Within HSE06 hybrid DFT, Cr$_{3}$GaN (R$\bar{3}$m, #166) is found to have a density of states N(E) averaged over approximately E$_{F}$ ± 0.4 eV of 0.589 states/eV per atom.
A neutral copper antisite on the yttrium site (Cu$_{\mathrm{Y}}$) in CuSeY$_{2}$ (R$\bar{3}$m, #166) (28-site supercell) was studied in DFT-LDA, where its density of states N(E) averaged over approximately E$_{F}$ ± 0.4 eV equals 0.729 states/eV per atom.